tetragonal LaCoNb2O7Br (P4/mmm), +1.5% biaxial strain in the (001) plane by HSEsol → net moment 0.25 μB/atom